At the r2SCAN level, the calcium lanthanum neptunium nitride Ca2La3NpN6 [P-1] shows a sizes of spin moments (with spin-orbit coupling, Np) of 1.66 μB and a net spin moment (with spin-orbit coupling) of 1.88 μB per formula unit.